Formula  Symmetry  System  Method  Result  experiment
PdPt5Ge3  #38  +3.6% shear strain between [100] and [001]  PET-OMAD-S (machine-learned potential)  E_strain 4.018 meV atom⁻¹; shearing stress (τ) 2.373 GPa  -
rhombohedral barium metatitanate  -  +1.2% biaxial strain in the (0001) plane  PET-OMat-S+D3(BJ) (machine-learned potential)  lowest optical-branch frequency at the BZ center (negative for an imaginary mode) 154.5 cm-1  -
Hg2BiCl  R3m  -  DFT (PBE)  ΔH_f -0.17 eV atom⁻¹  -
PbB2GeO6  #148  -1.5% biaxial strain in the (0001) plane  DFT (PBE)  mean atomic volume 11.3 Å3/atom  -
GaB4N3As2  #160  -  GFN1-xTB (tight binding)  calculated band gap 0.00 eV  -
Ti2Mo2S3Se5  #156  -  DFT (PBEsol)  calculated band gap 0.00 eV  -
InGaAs2  #156  -1% biaxial strain in the (0001) plane  DFT (PBEsol)  calculated band gap 0.00 eV  unstrained Ga0.5In0.5As (alloy, F-43m): band gap = 0.81 eV
AlBNSb  #156  -  rev-vdW-DF2  ΔH_f 0.05 eV atom⁻¹  -
2H-CuAlO2  P63/mmc  -  DFT (PBEsol)  calculated band gap 1.78 eV  -
GaBNAs  #156  at 1.5 GPa  LDA+SOC  calculated band gap 0.00 eV  -
K2TaNbS6  #123  -  DFT (PBE)  ΔH_f -0.97 eV atom⁻¹  -
CSi11  #5  -  GFN1-xTB (tight binding)  orientationally averaged effective hole mass (harmonic average) 0.377 m₀  -